Computed values

Q: What does scalar-relativistic LDA give for the antimony–iodine neutral-atom pair in isolation (lowest-lying state found, measured from the free-atom dissociation limit) (remark: not checked against measurements)?
A: The V(r = 0.8 Å) is 767.6 eV, the V(r = 0.9 Å) is 488.4 eV, the V(r = 1 Å) is 311.3 eV, the V(r = 1.1 Å) is 201.9 eV, the V(r = 1.2 Å) is 133.7 eV and the V(r = 1.3 Å) is 90.13 eV.

Q: What does scalar-relativistic r2SCAN give for an isolated pair of neutral Sb and Au atoms (lowest electronic state found, relative to the separate atoms) (remark: not checked against measurements)?
A: The V(r = 1.5 Å) is 35.25 eV, the V(r = 1.6 Å) is 21.53 eV, the V(r = 1.8 Å) is 6.767 eV, the V(r = 2 Å) is 0.593 eV, the V(r = 2.2 Å) is -1.795 eV and the V(r = 2.4 Å) is -2.506 eV.